Calculated properties

* CrTiCO (space group Cm, No. 8): PW91 DOS within ~0.4 eV of E<sub>F</sub> 0.660 states/eV per atom
* HfWV2O8 (space group P2): rVV10 DOS within ~0.4 eV of E<sub>F</sub> 0.544 states/eV per atom, electron spin polarization in an energy window around E<sub>F</sub> 83.25 %, maximum spin magnetic moment on a single atom 1.788 Bohr magnetons